Na3O4Pu [Cmmm]; r2SCAN shifted to the HSE06 gap; lowest photon energy with direct absorption coefficient α_dir ≥ 1 μm⁻¹: 3.48 eV; computed excess of the optical onset over the energy gap: 0.34 eV; lowest photon energy with direct absorption coefficient α_dir ≥ 10 μm⁻¹: 4.87 eV; 589 nm absorption coefficient due to k-conserving transitions: 0.00 per μm; theoretical maximum power conversion efficiency of a 0.5 μm thick solar cell from direct absorption: 0.8 %
C16H16CuN2O5 [P-1]; r2SCAN+rVV10 shifted to the HSE06 gap; lowest photon energy with direct absorption coefficient α_dir ≥ 1 μm⁻¹: 3.83 eV; computed excess of the optical onset over the energy gap: 0.03 eV; lowest photon energy with direct absorption coefficient α_dir ≥ 10 μm⁻¹: 5.39 eV; 589 nm absorption coefficient due to k-conserving transitions: 0.00 per μm; theoretical maximum power conversion efficiency of a 0.5 μm thick solar cell from direct absorption: 0.1 %